Calculated properties

| Crystal | Symmetry | Case | Theory | Remark | Formation energy [eV] |
|---|---|---|---|---|---|
| monoclinic barium indium oxide (Ba<sub>6</sub>In<sub>2</sub>O) | P2<sub>1</sub>/c, #14 | neutral O vacancy, 36-atom supercell, elemental reference states | DFT-HSE06 | doubtful: it includes the strain energy of another functional's geometry | 5.14 |
| monoclinic CSi<sub>8</sub>Sn | Cm, #8 | neutral Si vacancy (site 1 of 8), 30-atom supercell, elemental reference states | DFT-HSE06 | doubtful: it includes the strain energy of another functional's geometry | 1.57 |
| Sr2PdGe2 | C2/m | neutral Ge vacancy (3-fold site), 30-atom cell, from the pure elements | DFT-r2SCAN | - | 1.73 |
| TiMn2Sb | Fm-3m | neutral Sb vacancy, 32-atom cell, from the pure elements | DFT-r2SCAN | doubtful | 2.41 |
| Y6ScAlN8 | P2/m | neutral Sc-on-Y antisite (site 1 of 4), 32-atom cell, from the pure elements | DFT-r2SCAN | - | -0.39 |
| orthorhombic tantalum niobium tungsten phosphide (TaNb<sub>2</sub>WP<sub>4</sub>) | Pmm2, #25 | neutral interstitial N atom, 32-atom supercell, elemental reference states | DFT-HSE06 | doubtful: it includes the strain energy of another functional's geometry | 1.83 |
| Cd4Zn4S5Te3 | P3m1 | neutral S vacancy (site 1 of 5), 48-atom cell, from the pure elements | PET-OMAD-S+D3(BJ) (machine-learned potential) | - | 2.68 |
| rhombohedral barium platinum gold phosphide (Ba<sub>6</sub>PtAu<sub>2</sub>P) | R3, #146 | neutral antisite Au on the P sublattice, 40-atom supercell, elemental reference states | DFT-r2SCAN | - | 0.75 |
| cubic barium iron antimonide (BaFe<sub>4</sub>Sb<sub>12</sub>) | Im-3, #204 | neutral Sb vacancy, 34-atom supercell, elemental reference states | SevenNet-0 (machine-learned potential) | - | 1.79 |
| TaWMo3N5 | P3m1 | neutral Ta-on-W antisite, 40-atom cell, from the pure elements | DFT-HSE06 | doubtful: it includes the strain energy of another functional's geometry | -2.71 |
| tetragonal intermetallic La<sub>2</sub>Ir<sub>3</sub>PtSn<sub>4</sub> | P-4m2, #115 | neutral La vacancy, 30-atom supercell, elemental reference states | DFT-r2SCAN | - | 4.54 |
| orthorhombic iridium copper boride (IrCuB) | Fdd2, #43 | neutral antisite Ir on the B sublattice, 24-atom supercell, elemental reference states | vdW-DF3-opt1 | doubtful: it includes the strain energy of another functional's geometry | 4.16 |
| orthorhombic intermetallic MnCo<sub>4</sub>Ga<sub>3</sub> | Pmmm, #47 | neutral Ga vacancy (8-fold site), 32-atom supercell, elemental reference states | PET-OMat-S (machine-learned potential) | - | 2.20 |
| cubic intermetallic Ag<sub>4</sub>SnBi | F-43m, #216 | neutral Ag vacancy, 24-atom supercell, elemental reference states | DFT-r2SCAN | - | 0.46 |
| orthorhombic ordered GaAs<sub>0.375</sub>Sb<sub>0.625</sub> | Amm2, #38 | neutral Ga vacancy (site 2 of 6), 32-atom supercell, elemental reference states | r²SCAN+D3(BJ) | - | 2.67 |
| trigonal intermetallic Ag<sub>8</sub>Cu | P-31m, #162 | neutral antisite Cu on the Ag sublattice (next to 9 Ag and 3 Cu), copper-rich, 27 atoms/cell | PET-OMAD-S (machine-learned potential) | - | 0.35 |
| tetragonal iridium oxide (IrO<sub>2</sub>) | P4<sub>2</sub>/mnm, #136 | neutral Ir vacancy, iridium-rich, 24 atoms/cell | PET-MAD-S 1.6 (machine-learned potential) | - | 3.88 |
| hexagonal intermetallic CoNi<sub>7</sub> | P-6m2, #187 | neutral interstitial C atom, nickel-rich, 24 atoms/cell | r²SCAN+rVV10 | doubtful: it includes the strain energy of another functional's geometry | 0.93 |
| Ti5Ta3C4 | Cm | neutral C vacancy (next to 1 Ta and 5 Ti), 24-atom cell, from the pure elements | DFT-PBEsol | - | 2.80 |
| monoclinic intermetallic Sr<sub>6</sub>ZnIn | C2/m, #12 | neutral Sr vacancy (12-fold site), 32-atom supercell, elemental reference states | BEEF-vdW | doubtful: it includes the strain energy of another functional's geometry | 1.00 |
| orthorhombic ordered NbAs<sub>0.375</sub>P<sub>0.625</sub> | Cmm2, #35 | neutral antisite As on the P sublattice (site 2 of 3), 32-atom supercell, elemental reference states | DFT-PBEsol | - | 0.73 |
| tetragonal intermetallic Ir<sub>2</sub>RhNiAl<sub>4</sub> | P4mm, #99 | neutral Al vacancy (next to 6 Al, 4 Ir and 4 Ni), 32-atom supercell, elemental reference states | DFT-PBEsol | - | 2.44 |
| trigonal Ga<sub>5</sub>In<sub>3</sub>S<sub>2</sub>Se<sub>6</sub> | P3m1, #156 | neutral antisite Ga on the In sublattice (site 3 of 3), 48-atom supercell, elemental reference states | DFT-r2SCAN | doubtful: it includes the strain energy of another functional's geometry | -0.25 |
| rhombohedral intermetallic Ca<sub>3</sub>PtZn<sub>8</sub> | R-3m, #166 | neutral Ca vacancy (20-fold site), 48-atom supercell, elemental reference states | DFT-PBEsol | - | 2.33 |
| rhombohedral intermetallic LaAuGa<sub>2</sub> | R-3m, #166 | neutral antisite La on the Au sublattice, 32-atom supercell, elemental reference states | DFT-PBEsol | - | 1.78 |
| orthorhombic intermetallic Sr<sub>2</sub>Pt<sub>4</sub>Ga<sub>3</sub>Bi | C222, #21 | neutral antisite Bi on the Ga sublattice (5-fold site), 30-atom supercell, elemental reference states | DFT-PBEsol | - | 1.01 |
| Ga3As2Sb | P-4m2 | neutral As vacancy (site 3 of 3), 24-atom cell, from the pure elements | DFT-PBEsol | - | 2.77 |
| Na5H4F | R-3m | neutral H interstitial, 30-atom cell, from the pure elements | DFT-PBEsol | - | 1.80 |
| rhombohedral potassium sodium tin chloride (KNaSn<sub>2</sub>Cl<sub>6</sub>) | R3, #146 | neutral antisite Na on the Sn sublattice (6-fold site), 30-atom supercell, elemental reference states | DFT-r2SCAN | - | -1.33 |
| triclinic ordered Si<sub>0.5</sub>Ge<sub>0.25</sub>Sn<sub>0.25</sub> | P1, #1 | neutral antisite Ge on the Si sublattice (next to 3 Ge and 1 Sn), 32-atom supercell, elemental reference states | DFT-PBEsol | - | -0.11 |
| YIn3N4 | Pm-3m | neutral N vacancy (next to 6 In), 32-atom cell, from the pure elements | DFT-PBEsol | - | 1.34 |
| tetragonal indium gallium aluminum nitride (In<sub>2</sub>GaAl<sub>2</sub>N<sub>5</sub>) | I-4m2, #119 | neutral N vacancy (next to 2 Al and 2 In), 50-atom supercell, elemental reference states | BEEF-vdW | doubtful: it includes the strain energy of another functional's geometry | 2.78 |